Simulation summary

Task: estimate the PBEsol result for the band of the O-H stretch of weakly hydrogen-bonded OH bonded to Si (the higher in wavenumber of 2 such; one mode per cell) at the reacting site before the step Hf-O-H* + HfCl4 → Hf-O-HfCl3* + HCl (earlier: HfCl4 binds at O-H and loses Cl as HCl, then H2O replaces the grafted group's Cl with OH, releasing HCl (three times)) on (101) surface of α-cristobalite SiO2 with 4.9 Q³ silanols/nm² (1.6 nm² surface cell) (remark: not checked against measurements).
Answer: I_IR per cell (E ⊥ surface) 12 km/mol